First-principles data

formula & space group & case & theory & remark & result \\
\hline
orthorhombic TlCdSb & Pnma & (010) facet, d$_{slab}$ = 7.4 Å & SevenNet-0 (machine-learned potential) & - & specific surface energy 0.20 J m⁻² \\
tetragonal Ni$_{4}$In$_{2}$SnBi$_{5}$ & P$\bar{4}$2m & - & BEEF-vdW & - & average DOS within approximately ±0.4 eV of the Fermi level 0.559 states/eV per atom \\
hexagonal HfZr$_{5}$N$_{6}$ & P$\bar{6}$m2 & neutral vacancy on the nitrogen sublattice (VN) (site 1 of 3), 48-atom supercell, elemental reference states & DFT-r2SCAN & - & formation energy 3.69 eV \\
Y6Cu4AgAu & I4/mmm & - & DFT (LDA) & - & average DOS within approximately ±0.4 eV of the Fermi level 0.746 states/eV per atom \\
As8Te3 & C2/m & - & r2SCAN+rVV10 & doubtful: the average over energy may be far from the value at the Fermi level itself, and can even change the other way & average DOS within approximately ±0.4 eV of the Fermi level 0.196 states/eV per atom \\
TiPt3SSe7 & Cm & In substituting for Pt (site 3 of 3), 1 in 6 & rVV10 & doubtful: it relaxed to a cell whose proportions differ from the given one's by over 8% & average DOS within approximately ±0.4 eV of the Fermi level 0.259 states/eV per atom \\
trigonal SrRuFeO$_{6}$ & P312 & osmium at the iron position (OsFe), 1 out of 6 & DFT-PBEsol & doubtful & ΔE$_{sub}$ 0.43 eV \\
rhombohedral ordered In$_{0.25}$Ga$_{0.75}$P$_{0.75}$As$_{0.25}$ & R3m & (11$\bar{2}$0) facet, d$_{slab}$ = 4.0 Å & DFT-HSE06 & - & electron affinity 3.43 eV \\
YbNiGa & Pnma & - & SOGGA & - & average DOS within approximately ±0.4 eV of the Fermi level 0.624 states/eV per atom \\
monoclinic Sn$_{2}$Si$_{6}$C$_{5}$Ge$_{3}$ & Pm & neutral germanium antisite on the tin site (GeSn) (next to 3 C and 1 Ge), 32-atom supercell, elemental reference states & optB88-vdW & doubtful: it includes the strain energy of another functional's geometry & formation energy -0.76 eV \\
cubic ordered Cs$_{0.5}$Rb$_{0.5}$VN$_{2}$ & F$\bar{4}$3m & - & MACE-MPA-0 (machine-learned potential) & - & Debye temperature (elastic) 318.7 K \\
cubic Yb$_{2}$RuH$_{6}$ & Fm$\bar{3}$m & neutral interstitial helium (He$_\text{i}$), calculated in a cell of 36 atoms & DFT-HSE06 & 4f levels left out & theoretical largest energy gap near the Fermi level 4.009 eV; theoretical HOMO-LUMO energy gap ΔE$_{HL}$ 4.009 eV \\
FePt4Pd4 & I4/mmm & neutral C interstitial, 27-atom cell, from the pure elements & MS1 & doubtful: it includes the strain energy of another functional's geometry & formation energy 2.00 eV \\
orthorhombic ordered Hg$_{0.2}$Zn$_{0.8}$S$_{0.6}$Se$_{0.4}$ & Imm2 & - & DFT-HSE06 & - & cell parameter a 3.976 angstrom; b-axis length 3.976 angstrom; cell length c 28.27 angstrom; ρ 5.324 g/cm^3; avg. NN distance r$_{NN}$ 2.414 angstrom; shortest interatomic distance 2.366 angstrom \\
Mo3Ir & Pm-3n & Zn substituting for Ir, 1 in 8 & r2SCAN+SOC & doubtful: it includes the strain energy of another functional's geometry & ΔE$_{sub}$ 0.48 eV \\
tetragonal TaPt & P4/mmm & (101) facet, d$_{slab}$ = 9.2 Å & r2SCAN+SOC & - & specific surface energy 2.38 J m⁻² \\
monoclinic CaYO$_{2}$Cl & C2/m & (010) facet, d$_{slab}$ = 7.9 Å & HISS & - & electron affinity 1.19 eV \\
tetragonal Ca$_{2}$Pt$_{3}$AlGe$_{4}$ & P$\bar{4}$m2 & neutral calcium interstitial (Ca$_\text{i}$), calculated in a cell of 30 atoms & DFT-r2SCAN & - & maximum host-atom displacement 1.308 angstrom \\
monoclinic SrSnS$_{2}$ & P2$_{1}$/m & (100) facet, d$_{slab}$ = 12.6 Å & HISS & - & electron affinity 3.32 eV \\
rhombohedral BaSrOsRhO$_{6}$ & R3 & - & WC & - & magnetic moment per atom 0.27 μ_B/atom \\
triclinic ordered Cd$_{0.125}$Zn$_{0.875}$S$_{0.75}$Se$_{0.25}$ & P1 & neutral vacancy on the sulfur sublattice (VS) (site 1 of 6), 32-atom supercell, elemental reference states & SevenNet-0 (machine-learned potential) & - & formation energy 3.13 eV \\
Ti2ZnN & P63/mmc & Hg substituting for Zn, 25% Hg & DFT (LDA) & - & average DOS within approximately ±0.4 eV of the Fermi level 0.555 states/eV per atom \\
cubic Rb$_{2}$KCoH$_{6}$ & Fm$\bar{3}$m & (110) facet, d$_{slab}$ = 8.8 Å & DFT-HSE06 & - & theoretical smallest direct gap 2.912 eV \\
monoclinic molybdenum diarsenide & C2/m & - & DFT-HSE06 & - & average DOS within approximately ±0.2 eV of the Fermi level 0.216 states/eV per atom \\